When the reaction PH2* → PH* + H* (decomposition of an adsorbed fragment; the group's H moves to a surface Si atom that is two bonds from its site, and its P atom bonds to a surface Si atom that is two bonds from its site) at the two atoms of one dimer (Si-PH2 and Si-H) on otherwise clean Si(001)-(2×1) surface (lateral cell area of 2.36 nm²) is calculated with HSE06-D3(BJ)//r²SCAN+rVV10 (remark: r2SCAN+rVV10 missed its lab check on barriers; a bare dimer is flat rather than buckled in some state; a spin crossing wasn't calculated), the activation barrier is 1.16 eV.

We ran ωB97M-V//r²SCAN+rVV10 on the reaction GaCl3(g) + H* → GaCl2* + HCl(g) (exchange with a surface group; the two bonds swap partners) at a surface Ge atom next to Si on H-covered Si(001)-2×1 (lateral cell area of 2.36 nm²) (remark: not checked against measurements) and found that its activation barrier (from the adsorbed state) is 1.34 eV, its transition-state energy (relative to the separated reactants) is 0.64 eV, its reverse barrier (from the adsorbed products) is 0.99 eV and its overall barrier (largest rise from any state to a later one, desorption included) is 1.34 eV.

We ran rev-vdW-DF2//r²SCAN+rVV10 on the reaction MoF6 → MoF6* (between the inhibitors) at a full inhibitor layer of ethanol (bound by EtOH → C2H5O* + ½ H2; 6.7 per nm²) on bare TiN(100) slab (slab cell with a surface area of 1.78 nm²) (remark: not checked against measurements; its electronic state is in doubt; the adsorbed precursor is ionized, so this holds only at about one per cell; the top may be a constrained point on the way into the layer) and found that its activation barrier (from the adsorbed state) is 1.24 eV.

We ran HSE06-D3(BJ)//r²SCAN+rVV10 on the reaction MoCl5 → MoCl4* + Cl* (opening one of the surface's Si-O bonds) on amorphous SiO2 with 4.1 × 10¹⁴ F atoms/cm² (slab cell with a surface area of 1.45 nm²) (remark: r2SCAN+rVV10 missed its lab check on barriers; one patch of a glass that a learned potential made; the slab has a lower form) and found that its activation barrier (from the adsorbed state) is 1.40 eV and its transition-state energy (relative to the separated reactants) is 0.51 eV.

We ran rev-vdW-DF2//r²SCAN+rVV10 on the reaction Cl* + BuSH → SBu* + HCl (BuSH = butanethiol) on chlorinated monoclinic HfO2(-111), with 2.3 terminal Cl and 6.9 bridging Cl per nm² (1.31 nm² cell) (remark: r2SCAN+rVV10 missed its lab check on barriers; includes the strain of a crowded layer) and found that its activation barrier (from the adsorbed state) is 1.67 eV and its transition-state energy (relative to the separated reactants) is 1.19 eV.

When the reaction (O)2AlCl* + H2O → (O)2Al(OH)* + HCl (co-reactant's ligand exchange; following O-H* + AlCl3 → O-AlCl2* + HCl and then O-H* + O-AlCl2* → (O)2AlCl* + HCl; the grafted Al is bonded to two O and one OH of the surface) on hydroxyl-terminated α-Al2O3(0001), 15.3 bridging OH per nm² (lateral cell area of 1.37 nm²) is calculated with ωB97M-V//r²SCAN+rVV10 (remark: r2SCAN+rVV10 missed its lab check on barriers; the saddle may be that of another motion), the activation barrier (from the adsorbed state) is 0.67 eV, the transition-state energy (relative to the separated reactants) is 0.02 eV, the reverse barrier (from an intermediate) is 0.21 eV and the overall barrier (largest rise from any state to a later one, desorption included) is 1.20 eV.

We ran RPBE//r²SCAN+rVV10 on the reaction H* + H* → H2(g) (recombinative desorption) at neighbouring atoms of two dimers in one row (Si-H and Si-H) on Si(001)-(2×1), otherwise clean, 1 subsurface Sn atom under the site (lateral cell area of 2.36 nm²) (remark: r2SCAN+rVV10 missed its lab check on barriers) and found that its activation barrier is 1.62 eV and its reverse barrier (from the adsorbed products) is 0.37 eV.

We ran rev-vdW-DF2//r²SCAN+rVV10 on the etch step (*N)2(*NH)Si(NH2) + HF(g) → (*N)2SiF(NH2)···*NH2 (HF adding across the Si-N back bond (to *NH)) on amorphous Si3N4 with 4.3 NH2 and 4.3 NH per nm² (at the Si that starts bonded to N at 1.71, N at 1.71, N at 1.81 and N at 1.85 Å, 1.16 nm² cell) (remark: r2SCAN+rVV10 missed its lab check on barriers; a lower path may exist; its edge-sharing tetrahedra may be unusually reactive; one patch of a glass that a learned potential made; one site of one small amorphous model; the surface is metastable, as it has a lower form) and found that its activation barrier (from the adsorbed state) is 1.57 eV and its transition-state energy (relative to the separated reactants) is 0.67 eV.